Calculated properties

r²SCAN run on LiAc2TaO6 (space group R-3) finished: magnetic moment = 0.00 μB per atom
r²SCAN run on TaVO5 (space group P4/nmm) finished: magnetic moment = 0.00 μB per atom
r2SCAN+rVV10 run on Sc2O2Se (space group I4/mmm) finished: magnetic moment = 0.00 μB per atom
GGA-PBE run on AcNi2 (space group P6/mmm) finished: magnetic moment = 0.07 μB per atom
r2SCAN+rVV10 run on YBS3 (space group Pna21) finished: magnetic moment = 0.00 μB per atom
r²SCAN run on Cs2KYF6 (space group Fm-3m) finished: magnetic moment = 0.00 μB per atom
r²SCAN run on HP1-SiS2 (space group P21/c) finished: magnetic moment = 0.00 μB per atom
r2SCAN+rVV10 run on Pb2IBr5 (space group Pc) finished: magnetic moment = 0.00 μB per atom
GGA-PBE run on Pt3Si (space group Pm-3m) finished: magnetic moment = 0.00 μB per atom
r²SCAN run on SmMgNi4 (space group F-43m) (remark: 4f moments left out) finished: magnetic moment = 0.11 μB per atom
r²SCAN run on magnesium metasilicate (MgSiO3) (space group Pbcn) finished: magnetic moment = 0.00 μB per atom
GGA-PBE run on CsLuTh3As5 (space group R3m) finished: magnetic moment = 0.00 μB per atom
GGA-PBE run on Pt2B2N (space group I4/mmm) finished: magnetic moment = 0.00 μB per atom
r2SCAN+rVV10 run on Ga2HfI6 (space group P21/c) finished: magnetic moment = 0.00 μB per atom
r²SCAN run on Rh2GeSb (space group P21/c) finished: magnetic moment = 0.00 μB per atom
GGA-PBEsol run on AgBe71 (space group P-62m) finished: magnetic moment = 0.00 μB per atom